{"formula": "orthorhombic indium vanadate", "xc": "r2SCAN meta-GGA", "isotropic shear modulus μ (Hill approximation) [GPa]": 45.75, "polycrystalline Young's modulus (Hill) [GPa]": 117.0, "ν (Hill average)": 0.278, "longitudinal sound velocity vl (polycrystalline) [km/s]": 5.646, "isotropic aggregate VS [km/s]": 3.129}
{"formula": "γ′-NbCo₃", "xc": "HSE06 hybrid DFT", "volume per atom [Å3/atom]": 11.5}
{"formula": "Ta₄GeSi₇", "sg": "Pmm2", "xc": "DFT (PBEsol)", "density of states within about 0.4 eV of the Fermi energy [states/eV per atom]": 0.284, "isotropic shear modulus μ (Hill approximation) [GPa]": 156.6, "polycrystalline Young's modulus (Hill) [GPa]": 367.9, "ν (Hill average)": 0.175, "longitudinal sound velocity vl (polycrystalline) [km/s]": 6.493, "isotropic aggregate VS [km/s]": 4.075}
{"formula": "fluorite-type PtSn₂", "sg": "Fm3̄m", "xc": "HSE06 hybrid DFT", "lowest zone-centre optic mode frequency (negative when imaginary) [cm^-1]": 130.7}
{"formula": "MgCdSnS₃", "sg": "P3m1", "xc": "DFT-LDA", "computed E_gap [eV]": 0.34}
{"formula": "KRuF6", "sg": "R-3", "xc": "TASK", "magnetic moment [μB per atom]": 0.38}
{"formula": "SrCuGe", "sg": "P6₃/mmc", "xc": "DFT (PBEsol)", "a-axis lattice constant [Å]": 4.139, "unit-cell edge length c [Å]": 9.205, "ρ [g/cm^3]": 5.443, "average nearest-neighbor distance ⟨dNN⟩ [Å]": 2.699}
{"formula": "TaNb₆VSe₄", "sg": "I4mm", "xc": "SCAN+rVV10", "volume per atom [Å3/atom]": 18.7}
{"formula": "Ti5HfSb2", "sg": "P-4m2", "xc": "DFT (PBEsol)", "bulk modulus [GPa]": 127}
{"formula": "In₂AlGaSe₄", "sg": "P1", "xc": "DFT (PBEsol)", "volume per atom [Å3/atom]": 25.8}
{"formula": "Hf₂RhNi", "sg": "P4/mmm", "xc": "optB86b-vdW", "remark": "doubtful", "⟨vF⟩ [10⁵ m/s]": 4.017}
{"formula": "Y2Rh4AlGa3", "sg": "Amm2", "xc": "PET-MAD-S 1.6 (machine-learned potential)", "isotropic shear modulus μ (Hill approximation) [GPa]": 48.53, "polycrystalline Young's modulus (Hill) [GPa]": 129.1, "maximum zone-centre phonon frequency ω_max of the modelled cell [cm^-1]": 363.7, "enthalpy of mixing ΔH_mix from the I4/mmm end members YRh₂Ga₂ and YRh₂Al₂ [meV atom⁻¹]": -4.550, "ν (Hill average)": 0.330, "longitudinal sound velocity vl (polycrystalline) [km/s]": 4.953}